Compound, Case, Theory, Remark, Harmonic wavenumber [cm-1], Harmonic wavenumber with D in place of H [cm-1]
(101)-oriented alpha-cristobalite SiO2 with 4.9 Q3 Si-OH surface sites per nm², "band of the Si-O stretch of O bonded to Hf and Si (mixed with the Hf-O stretch of O bonded to Hf and Si; one mode per cell) at the reacting site after the step O-HfCl3* + MeOH → O-HfCl2(OMe)* + HCl (earlier: HfCl4 binds at O-H and loses Cl as HCl), 1.6 nm² cell", r2SCAN+rVV10, such values missed their lab check in r2SCAN+rVV10; the product may have lower forms, 1033, 1039